Compound & Space group & System & Method & Remark & Result \\
\hline
amorphous HfO2 with 6.7 OH/nm² & - & HfI4 adsorbed on a full inhibitor layer of ethanol (bound by EtOH + OH* → C2H5O* + H2O; 5.9 per nm²), less one molecule per cell,, lateral cell area: 1.19 nm² & r2SCAN+rVV10 & not checked against measurements; one patch of a glass that a learned potential made & molecular adsorption energy (negative if bound) -0.77 eV \\
the aqueous cleavage of the Si-N bond of Si(NH2)3-NHSiH3 (a cluster model of silicon nitride) by HF2⁻ & - & 3 further explicit waters, etchant at 1 mol/L, associative path & ωB97M-V/SMD//B3LYP-D4 & this method missed its lab check; probably overstates the barrier, as another protonated group would leave first; ωB97M-V's Si-N barriers are far below those from measured etch rates & gas-phase electronic part of the Gibbs energy barrier at 25 °C 83.3 kJ/mol; continuum solvation part of the Gibbs energy barrier at 25 °C -6.8 kJ/mol; zero-point part of the Gibbs energy barrier at 25 °C -12.8 kJ/mol; thermal enthalpy part of the Gibbs energy barrier at 25 °C -1.4 kJ/mol; entropic (-TΔS) part of the Gibbs energy barrier at 25 °C 2.7 kJ/mol \\
the gas-phase dissociation Ga(SiH3)⁻ → Ga⁻ + SiH3 & - & - & ωB97M-V//ωB97X-D3(BJ) & not checked against measurements; an atom's spin-orbit lowering may be too small & dissociation energy at 0 K 2.67 eV \\
Al3O3N in non-crystalline form & - & one Ar atom, energetically preferred site in one glass model, centered 2.08 Å from the nearest atom of the unperturbed network, closest approach Ar–Al at 2.39 Å, guest at rest & r2SCAN+rVV10 & a learned potential made the glass & Bader charge of Ar -0.08 e; largest displacement of an atom of the glass 0.46 Å; strain energy of the glass 0.62 eV \\
amorphous In-Ga-Zn oxide (In:Ga:Zn = 4:1:1) & - & H atom (of a hydroxyl; nearest O at 0.978 and 1.96 Å; its O has In at 2.13 Å (which has 5 O), In at 2.25 Å (6 O), In at 2.53 Å (6 O)) at interstitial H (charge +1; as a hydroxyl; nearest metals In at 2.4 Å, In at 2.6 Å, In at 2.7 Å, Zn at 2.7 Å and In at 3.1 Å) & LAK on r2SCAN geometries & such values missed their lab check, which had only other elements; a learned potential made the glass & quadrupole coupling C_Q of ²H 0.258 MHz; field-gradient asymmetry η 0.04 \\
solid Ga2(C6H9F3NO)2(Me)4 (C6H9F3NO has SMILES CC(C)(C)N=C([O-])C(F)(F)F) & - & hypothetical molecular solid isotypic with the aluminum analogue, ordered approximant of a disordered crystal, P21/c, Z(primitive) = 2 & rev-vdW-DF2 & - & density 1.591 g/cm³; lattice constant along the unique axis 15.190 Å \\
surface reaction Al(C2H5)3(ads) + ScCl3(ads) → Al(C2H5)3Cl(ads) + ScCl2(ads) on Al/Sc-terminated Al3Sc(111) & - & - & harmonic transition-state theory on rev-vdW-DF2 & this method missed its lab check on barriers; the saddle is only one stage's, and another may be higher; DFT didn't follow the whole path & log10 of the forward rate constant in s⁻¹ (200 °C, per site at unit coverages) -3.3; log10 of the forward rate constant in s⁻¹ (300 °C, per site at unit coverages) -0.6; log10 of the forward rate constant in s⁻¹ (400 °C, per site at unit coverages) 1.2; log10 of the backward rate constant in s⁻¹ (300 °C, per site at unit coverages) 8.7 \\
surface reaction AlH3(N(CH3)3)(ads) → AlH3(ads) + N(CH3)3(ads) on Ru(0001) & - & - & rev-vdW-DF2 & it probably has a faster way to split & Al-N distance in the transition state (breaking bond) 3.50 Å; magnitude of the transition state's imaginary frequency (rigid slab) 58 cm-1; net Bader charge on the adsorbate in the transition state 0.53 e; zero-point correction to the forward barrier -0.10 eV \\
amorphous In-Ga-Zn oxide (In:Ga:Zn = 2:2:1) & - & O atom (bonded to 1 In, 2 Ga and 1 Zn at 1.87 to 2.24 Å), defect-free, quenched sample 3 & HSE06 on r2SCAN geometries & such values missed their lab check; a learned potential made the glass & quadrupole coupling C_Q of ¹⁷O 3.60 MHz \\
gas-phase reaction CrO2(NEt2)2 → CrO2(NEt2) + NEt2 & - & - & PBE0-D3(BJ) & - & Cr-N distance to the leaving ligand in the reactant 1.798 Å; total Wiberg-Mayer bond order to the leaving ligand 0.93; relaxed force constant of the bond that breaks 379 N/m; Bader charge on the leaving ligand in the reactant -0.27 e; electronic dissociation energy to unrelaxed fragments 277 kJ/mol \\
wurtzite aluminum nitride & P63mc & H interstitial complexed with Sc at the Al position, charge -1, Cs symmetry, local vibrational mode: the 3rd highest of 3 & HSE06 at r2SCAN's lattice & - & harmonic wavenumber 1291 cm-1 \\
the second intermediate in the aqueous cleavage of the Si-N bond of Si(NH2)3-N(CH3)SiH3 (a cluster model of SiCN) by HF with H3O⁺ & - & 3 further explicit waters, etchant at 1 mol/L, its parts already together, associative path; at this point: adduct & B3LYP-D4/C-PCM & - & Si-N distance (bond to the leaving group) 1.779 Å \\
gas-phase reaction PH2(OEt) → PH + EtOH & - & - & ωB97M-V//PBE0-D3(BJ) & not checked against measurements & reaction enthalpy at 298 K 230.8 kJ/mol; Gibbs energy of reaction at 298 K and 1 bar 185 kJ/mol; Gibbs energy of reaction at 500 K and 1 bar 153 kJ/mol; Gibbs energy of reaction at 700 K and 1 bar 121 kJ/mol \\
gaseous Ru(PF3)4 & - & name: tetrakis(trifluorophosphine)ruthenium & r2SCAN-D4//ωB97X-D3(BJ) & not checked against measurements & vertical ionization energy 8.36 eV; adiabatic ionization energy 7.50 eV; vertical electron affinity 1.87 eV; adiabatic electron affinity 2.96 eV; anion vertical detachment energy 3.84 eV \\
NH2 on S's site in free-standing monolayer 2H-WS2 & - & - & dielectric-dependent range-separated hybrid r2SCAN & such values missed their lab check & transition level above valence band (+1/0) 1.44 eV; transition level below conduction band (+1/0) 1.49 eV; transition level relative to the vacuum level (+1/0) -4.99 eV; transition level above valence band (0/-1) 2.51 eV; transition level below conduction band (0/-1) 0.42 eV; transition level relative to the vacuum level (0/-1) -3.93 eV \\
aqueous cleavage of the Si-C bond of SiF-CH2 at a corner of the cage Si4(CH2)6, whose other corners bear H (a cluster model of SiC) by acid hydrolysis with H3O⁺ & - & 3 additional explicit water molecules, 1 M etchant, direct pathway without adduct formation & ωB97M-V/C-PCM//B3LYP-D4 & this method missed its lab check; probably too high, as the hydronium must stay beside the bond & Gibbs energy of the reactant complex relative to the separated reactants (25 °C) 47.3 kJ/mol; Gibbs energy of the transition state relative to the separated reactants (Si-O forms, Si-C breaks and 4 H transfers, 25 °C) 177.3 kJ/mol; Gibbs energy of the product complex relative to the separated reactants (25 °C) -22.5 kJ/mol \\